Formula  Symmetry  Theory  Remark  Result
Zr2VRe3  P63/mmc  DFT-r2SCAN  -  D_calc 12.78 g/cm³; cohesive energy (E_coh) 6.88 eV atom⁻¹; DOS at the Fermi level 0.72 per eV per atom
Ba3Mo2O12W2  P-4m2  r²SCAN+U  -  D_calc 7.30 g/cm³
Bi2Br3CaI  P21/m  r²SCAN+rVV10  -  atomic volume 36 A^3/atom
Al3La5Os  P63/mcm  DFT-PBE  -  ΔEf -0.2 eV atom⁻¹
LuO6RaSrTa  I-4  DFT-r2SCAN  -  net magnetic moment μ 0.0 μ_B/atom
RhTaO4  Cmmm  DFT-r2SCAN  -  D_calc 8.63 g/cm³; cohesive energy (E_coh) 6.27 eV atom⁻¹
SmRhSn  P-62m  DFT-r2SCAN  4f levels left out  computed electronic band gap 0.0 eV
F6K2Th  P-31m  PBE0  -  ΔEf -3.7 eV atom⁻¹